Simulation summary

amorphous InGaZnO4 of low density (5.24 g/cm³), O atom (bonded to 2 In and 1 Zn; 2.89 Å from the defect) at interstitial H (charge -1; as H on metal; nearest metals Zn at 1.6 Å, Zn at 1.7 Å, Ga at 3.0 Å, In at 3.1 Å and Zn at 3.1 Å)
functional: LAK on r²SCAN geometries
remark: such values missed their lab check; a learned potential made the glass; usually not the lowest form at this charge; includes a lasting rearrangement of the glass
oxygen-17 quadrupolar coupling C_Q: 4.70 MHz